DFT results

amorphous indium gallium zinc oxide with an atomic ratio of In:Ga:Zn = 1:1:4, O atom (bonded to 3 Zn; to 4 Zn without the defect; 2.97 Å from the defect) at an O vacancy holding one H (charge +1; as H on metal; the missing O was bonded to 1 Ga and 3 Zn; nearest metals Ga at 1.7 Å, Zn at 1.9 Å, Zn at 2.5 Å, Zn at 2.6 Å and Zn at 3.2 Å); LAK on r2SCAN geometries (remark: such values missed their lab check; a learned potential made the glass; includes a lasting rearrangement of the glass); ¹⁷O quadrupole coupling C_Q (eQV_zz/h) 3.79 MHz
N dopant at the O site of amorphous In-Ga-O with cation ratio In:Ga = 1:2, nearest neighbors of the original O atom: Ga (1.85 Å), In (2.12 Å), In (2.19 Å), Ga (2.21 Å); DD-PBE0 (remark: a learned potential made the glass; not checked against measurements, and a related check on crystals missed; one site in one model); V_O filling energy per ½N2 (charge 0 vacant, -1 occupied, ε_F at the CBM, negative if energy is released) -1.43 eV; V_O filling energy per ½N2 (charge +2 vacant, -1 occupied, ε_F at the CBM, negative if energy is released) -3.16 eV
SiH2N(C(CH3)(NCH3))(CH3)* on Ir(111); rev-vdW-DF2; Si-H bond length of the adsorbed species 1.50 Å
w-ZnO with 4.17% Sc and 2.08% compensating vacancies on the cation sublattice, fully relaxed, single Zn45Sc2O48 SQS, single domain; r2SCAN+rVV10 (remark: not checked against measurements); piezoelectric modulus e31 -0.51 C/m2; piezoelectric modulus e15 -0.49 C/m2; clamped-film piezoelectric coefficient e31,f -1.77 C/m2
gas-phase reaction Ru(C6H6) + Si(NH2)4 → RuH(NHSi(NH2)3)(C6H6), second reactant: a molecular model of an amino group; surface modeled: silicon nitride; ωB97X-D3(BJ) (ωB97X-V for some structures) (remark: another of the model's groups binds in the highest saddle, which may lie too low); entropy of the singlet transition state relative to the separated reactants at 298 K and 1 bar -180.6 J/(mol K); zero-point energy correction to the activation enthalpy from separated reactants (singlet pathway) -1.8 kJ mol⁻¹
N-site H substitutional in a freestanding hexagonal BN sheet; HSE06 hybrid DFT (remark: depends on the cell's size; not checked against measurements); formation energy when neutral (from H2 gas and N2 gas) 6.18 eV
abstraction reaction SiCl4 + SiH3 → SiCl3 + SiH3Cl in the gas phase; ωB97X-D3(BJ); doublet TS entropy relative to isolated reactants (T = 298 K, p = 1 bar) -109.1 J/(mol K); ZPVE term in the enthalpy barrier for the doublet channel with respect to infinitely separated reactants 2.9 kJ mol⁻¹
gas-phase reaction Al(CH3CH(CH3)O)Cl2 → Al(CH3CHO)Cl2 + CH3; r2SCAN-D4//PBE0-D3(BJ) (remark: not checked against measurements); enthalpy of reaction at 298 K 326.2 kJ mol⁻¹
hcp-Ru STGB (20-21)[1-210] with O solute, one solute per 0.72 nm² of GB, occupying the Ru site that is most compressed; r2SCAN meta-GGA (remark: this method missed its lab check); E_seg relative to an interstitial site in bulk Ru (negative if bound) 0.20 eV
amorphous HfO2 surface with an initial OH density of 6.7 nm⁻², after uptake of 0.8 HCl nm⁻², reaction HCl(g) → HCl(surface, split or whole), in-plane supercell area: 1.20 nm2; (RPA+rSE)@PBEsol//r2SCAN+rVV10 (remark: not checked against measurements; a rebuilt layer, which a real surface needn't reach; one patch of a glass that a learned potential made; rSE may overbind here); average reaction energy from zero to this coverage -1.90 eV
HCHO adsorbed on Al-terminated Al3Ta(110); r2SCAN+rVV10//rev-vdW-DF2 (remark: the same calculation in rev-vdW-DF2 missed its lab check); adsorption energy ΔE_ads (exothermic negative) -1.74 eV; energy of formation from CH4(g), H2O(g) and H2(g) 0.87 eV
cubic Pt7Cu (No. 225); RPBE (remark: not checked against measurements); ballistic conductance per unit area across the (001) plane 1.47 ×10¹⁵ S/m²; ballistic conductance per unit area across the (110) plane 1.46 ×10¹⁵ S/m²; ballistic conductance per unit area across the (111) plane 1.38 ×10¹⁵ S/m²; ⟨G/A⟩ in the ballistic limit, averaged over all plane normals 1.47 ×10¹⁵ S/m²
isolated system of one neutral carbon atom and one neutral cadmium atom, zero of energy at infinitely separated atoms, lowest electronic state obtained; scalar-relativistic Hartree-Fock (remark: not checked against measurements); interatomic potential energy U(r) at r = 0.15 Å 9491.0 eV; interatomic potential energy U(r) at r = 0.2 Å 5582.6 eV; interatomic potential energy U(r) at r = 0.25 Å 3502.8 eV; interatomic potential energy U(r) at r = 0.3 Å 2293.9 eV; interatomic potential energy U(r) at r = 0.35 Å 1568.8 eV; interatomic potential energy U(r) at r = 0.4 Å 1118.3 eV
tetragonal RuAl2 (No. 139), r2SCAN-relaxed structure; r2SCAN with spin–orbit coupling (remark: its Fermi surface is small, so slight doping could change this greatly; it has a gap, or nearly one, in some functional, so may be no metal); Fermi velocity averaged over the Fermi surface 2.79 ×10⁵ m/s
elementary step SiCl3CH2CHCH2* → SiCl2CH2CHCH2* + Cl* on the Si-terminated (011) surface of PtSi (axes b < a < c); optB88-vdW//rev-vdW-DF2 (remark: the same calculation in rev-vdW-DF2 missed its lab check); forward barrier E_a,fwd, referenced to the adsorbed reactant 0.97 eV; apparent activation energy relative to the gas-phase reactant -0.86 eV
reaction MoHCp2* → MoH(Cp)* + (Cp)* on Mo(321); harmonic transition-state theory on rev-vdW-DF2 (remark: this method missed its lab check on barriers); log10(k_f/s⁻¹) at 200 °C 10.6; log10(k_f/s⁻¹) at 300 °C 11.0; log10(k_f/s⁻¹) at 400 °C 11.3; log10 of the reverse rate constant in s⁻¹ at 300 °C, per site at unit coverages 5.1
short-circuited Ti(0001)/Pca2_1-HfO2(001)/Ti(0001) heterostructure, t = 8 cation layers, hcp Ti strained to film, monodomain, abrupt interfaces, P = 0 for cubic fluorite; PBEsol with a finer k-mesh on r2SCAN+rVV10 geometries (remark: the same calculation in HSE06 missed its lab check); electron barrier height for polarization directed away from the interface 0.97 eV; electron Schottky barrier height with polarization pointing toward the interface 0.71 eV; E_F − E_V at the interface that the polarisation points away from 3.40 eV; depth of the valence-band maximum below the electrode Fermi level (P toward the interface) 3.66 eV
cubic Au (gold) (No. 225), freestanding (111) thin film (t = 4.05 nm), 17-atomic-layer film with current flowing along [1-21] at 300 K; PBEsol on rescaled r2SCAN geometries (remark: not checked against measurements); ballistic electrical conductance per unit transverse length 43.7 G₀/nm; ballistic conductance per unit cross-sectional area 0.846 ×10¹⁵ S/m²; Sharvin conductance per unit area relative to the bulk value 0.958; conductivity relative to bulk at the same constant relaxation time 0.942
amorphous InGaZnO4 of low density (5.53 g/cm³), In atom (neighbours O at 2.10, 2.13, 2.14 and 2.19 Å; H at 1.83 Å; nearest metal Zn at 2.99 Å; 1.83 Å from the defect) at an O vacancy holding two H (charge +2; as one H on metal and a hydroxyl; the missing O was bonded to 2 In and 2 Zn; nearest metals In at 1.9 Å, In at 2.1 Å, Zn at 2.4 Å, Zn at 3.1 Å and Ga at 3.6 Å); r2SCAN ΔSCF (remark: not checked against measurements; a learned potential made the glass; without the cell's charged background, about 0.2 eV higher per unit of positive charge); In 3d core-level binding energy shift relative to the In average in the defect-free film 0.74 eV
amorphous indium gallium zinc oxide with an atomic ratio of In:Ga:Zn = 2:3:1, O atom (neighbours Ga at 1.84 Å (which has 4 O), In at 2.04 Å (6 O), In at 2.13 Å (6 O); 2.95 Å from the defect) at an O vacancy holding one H (charge +1; as H on metal; the missing O was bonded to 1 In and 2 Ga; nearest metals Ga at 1.8 Å, In at 2.2 Å, Ga at 2.9 Å, Ga at 3.4 Å and Ga at 3.6 Å); LAK ΔSCF on r2SCAN geometries (remark: not checked against measurements; a learned potential made the glass; includes a lasting rearrangement of the glass; without the cell's charged background, about 0.2 eV higher per unit of positive charge); O 1s core-level binding energy shift relative to the O average in the defect-free film -0.30 eV
w-Al0.75Sc0.25N:Gd with Gd at 2.08% of cation sites, zero pressure, one Al35Sc12GdN48 SQS; r2SCAN+rVV10; crystal density 3.522 g cm⁻³; effective polar phonon wavenumber perpendicular to c 617 cm⁻¹; effective frequency of polar phonons polarized along c 510 cm⁻¹
O vacancy near the interface of amorphous SiO2 on monolayer MoS2, within a-SiO2, 1.8 Å beyond interface 1, first shell of 2 Si; HSE06+D3(BJ) (remark: one site in one model; this method missed its lab check); a_iso (29Si, atom with the most spin, q = +1) -1088.9 MHz
monoclinic (P21/c) Hf0.5Zr0.5O2 with Al on 6.25% of the cation sites and compensating vacancies on 1.56% of the O sites, clamped to the polar phase's (001) plane at +3% biaxial strain, in its own lowest orientation, one quasi-random Hf15Zr15Al2O63 cell; r2SCAN+rVV10; mean Bader charge on Al atoms 2.59 e; mean Bader charge on Hf atoms 2.72 e; mean Bader charge on Zr atoms 2.68 e; mean Bader charge on O atoms -1.37 e
(101) surface of α-cristobalite SiO2 with a single-silanol density of 4.9 nm⁻², O atom (in C6H20GeHfN3O3; bonded to H and Ge; donating an H bond to N; one of 2 alike) of the adsorbed product of the step Ge-O-H* + Hf(NMe2)4 → Ge-O-Hf(NMe2)3* + HNMe2 (earlier: GeCl4 binds at O-H and loses Cl as HCl, then H2O replaces the grafted group's Cl with OH, releasing HCl (three times)), coverage = 0.61/nm2; PBEsol ΔSCF on r2SCAN+rVV10 geometries (remark: its lab check passed, but had no case like this; the product may have lower forms); O 1s core ionization energy (relative to the vacuum level of the surface with no adsorbate, calibrated using one experimental peak) 537.16 eV; O 1s binding energy shift relative to the substrate peak -0.78 eV